Computed values

Crystal & Space group & Method & Remark & ΔE$_{mix}$ vs. P63/mmc TiSe and P63/mmc CrSe [meV per atom] \\
\hline
Cr$_5$Se$_6$Ti & P$\bar{3}$1m, no. 162 & PBEsol+SOC & doubtful: the cell and its end members may not have kept one structure & 12.22 \\